Calculated properties

| Crystal | Case | Theory | Remark | Zinc-67 quadrupolar coupling C_Q [MHz] | Electric-field-gradient (EFG) asymmetry η |
|---|---|---|---|---|---|
| InGaZnO4 in a low-density amorphous state at 5.24 g/cm³ | Zn atom (with a share of the trapped electrons; neighbours O at 1.99, 2.03 and 2.12 Å; nearest metal Ga at 2.46 Å; 4.63 Å from the defect) at interstitial H (charge -1; as a hydroxyl; nearest metals In at 2.6 Å, In at 2.6 Å, Ga at 2.7 Å, Ga at 2.8 Å and In at 2.8 Å) | LAK on r²SCAN geometries | such values missed their lab check; a learned potential made the glass; metals trap two of the electrons, and in HSE06 such forms are almost never as stable as charge +1 | 22.0 | 0.33 |